Simulation summary

NaAu3GeTe4 (space group P-43m) by r²SCAN -> atomic volume 31.4 Å³ per atom
orthorhombic manganese tetraboride (MnB4) (space group Immm), UUD spin structure by HSE06 -> density of states within about 0.4 eV of the Fermi energy 0.045 states/eV per atom, electron spin polarization in an energy window around E_F 3.40 %, largest local spin magnetic moment μ_spin 0.864 μB
monoclinic Cl5Ge2H (space group P21/c) by LDA (remark: doubtful: it includes the strain energy of another functional's geometry) -> E_f -0.82 eV atom⁻¹
trigonal Cr2N4TaW (space group P3) by v2-sregTM -> density of states within about 0.4 eV of the Fermi energy 0.475 states/eV per atom, electron spin polarization in an energy window around E_F -6.19 %, largest local spin magnetic moment μ_spin 1.428 μB